{"formula": "LiHg2GaTe4", "sg": "I-4", "xc": "hybrid DFT (HSE06)", "formation energy from the elements [eV atom⁻¹]": -0.51}
{"formula": "Ag₂HgSiSe₂Te₂", "sg": "Cm", "case": "Cm-ordered, unlike-pair fraction 58%", "xc": "DFT (PBEsol)", "formation energy from the elements [eV atom⁻¹]": -0.14}
{"formula": "Zr6CuGa2", "sg": "P-62m", "xc": "DFT (PBEsol)", "formation energy from the elements [eV atom⁻¹]": -0.35}
{"formula": "CaPt₂GaPb", "sg": "P4/nmm", "xc": "WC", "formation energy from the elements [eV atom⁻¹]": -0.60}
{"formula": "Ag₈Ga", "sg": "I4/mmm", "xc": "AM05", "remark": "doubtful: it includes the strain energy of another functional's geometry", "formation energy from the elements [eV atom⁻¹]": -0.01}
{"formula": "MoP₂", "sg": "C2/m", "xc": "DFT (r2SCAN)", "formation energy from the elements [eV atom⁻¹]": -0.52}
{"formula": "Mg₂LaSi₂", "sg": "P4/mmm", "xc": "DFT (r2SCAN)", "formation energy from the elements [eV atom⁻¹]": -0.53}
{"formula": "Ag₄PbBi", "sg": "F4̄3m", "xc": "DFT (r2SCAN)", "formation energy from the elements [eV atom⁻¹]": 0.06}
{"formula": "Ag₇Cu₃", "sg": "C2/m", "xc": "hybrid DFT (HSE06)", "remark": "doubtful: it includes the strain energy of another functional's geometry", "formation energy from the elements [eV atom⁻¹]": 0.04}
{"formula": "PdNb₂Se₆", "sg": "C2/m", "xc": "rev-vdW-DF2", "formation energy from the elements [eV atom⁻¹]": -0.62}
{"formula": "MnSn₆", "sg": "Cmcm", "xc": "r2SCAN+rVV10", "remark": "doubtful: it includes the strain energy of another functional's geometry", "formation energy from the elements [eV atom⁻¹]": 0.17}
{"formula": "Y₂ScIrGa₃Sn₂", "sg": "Amm2", "xc": "DFT (r2SCAN)", "formation energy from the elements [eV atom⁻¹]": -0.77}
{"formula": "NaAg₂InCl₆", "sg": "R3", "xc": "MACE-MPA-0 (machine-learned potential)", "formation energy from the elements [eV atom⁻¹]": -1.10}
{"formula": "TiZr₆Bi", "sg": "P3̄", "xc": "DFT (r2SCAN)", "formation energy from the elements [eV atom⁻¹]": -0.12}
{"formula": "H₂Pb₂O₃", "sg": "P3̄m1", "xc": "RPA@r2SCAN", "remark": "doubtful: it includes the strain energy of another functional's geometry", "formation energy from the elements [eV atom⁻¹]": -0.98}
{"formula": "LiIr₂AgO₆", "sg": "R3", "xc": "DFT (PBEsol)", "formation energy from the elements [eV atom⁻¹]": -0.80}
{"formula": "Ni₇Ge", "sg": "P6̄m2", "xc": "DFT (r2SCAN)", "remark": "doubtful", "formation energy from the elements [eV atom⁻¹]": -0.07}
{"formula": "Al₈Pb", "sg": "I4/mmm", "xc": "SCAN+rVV10", "formation energy from the elements [eV atom⁻¹]": 0.11}
{"formula": "Nb₃WC₂N₂", "sg": "P3m1", "xc": "hybrid DFT (HSE06)", "remark": "doubtful: it includes the strain energy of another functional's geometry", "formation energy from the elements [eV atom⁻¹]": -0.76}
{"formula": "FeB₂", "sg": "R3̄m", "xc": "DFT (r2SCAN)", "formation energy from the elements [eV atom⁻¹]": 0.00}
{"formula": "InGa₆As₇", "sg": "R3m", "xc": "vdW-DF-C09", "remark": "doubtful: it includes the strain energy of another functional's geometry", "formation energy from the elements [eV atom⁻¹]": -0.29}
{"formula": "Ru₃CoPt₂Ni₂", "sg": "Pmmm", "xc": "DFT (r2SCAN)", "remark": "doubtful: it includes the strain energy of another functional's geometry", "formation energy from the elements [eV atom⁻¹]": 0.07}
{"formula": "Nb8Ag", "sg": "I4/mmm", "xc": "hybrid DFT (HSE06)", "formation energy from the elements [eV atom⁻¹]": 0.08}
{"formula": "Sn₃Ge₇Si₂", "sg": "Cm", "xc": "PET-OMat-S (machine-learned potential)", "formation energy from the elements [eV atom⁻¹]": 0.08}